Computed values

formula; symmetry; system; method; result
Sn6GeSi9; Cm; -; r²SCAN; "lattice constant a 7.196 Å; b-axis length 4.155 Å; c lattice constant 27.38 Å"
Y4ScS5; I4/mmm; neutral S vacancy (next to 1 Sc and 5 Y), 50-atom cell, from the pure elements; r²SCAN; formation energy 4.5 eV
Mn₄GeS₈; -; thin (001)-oriented layer, thickness ≈ 14 Å, indices referred to the ordered cell, O substituted for the outermost S; PBEsol; "DOS within ~0.2 eV of E_F 0.317 states/eV per atom; spin polarization near the Fermi level 24.99 %; largest local spin magnetic moment μ_spin 3.357 Bohr magnetons"
In3GaAl2P3Sb2As; R3; -; PET-OMat-S (machine-learned potential); "VRH shear modulus G 25.60 GPa; Hill-averaged Young's modulus 65.83 GPa; c11 82.13 GPa; c12 33.00 GPa; c13 30.98 GPa; c33 110.0 GPa"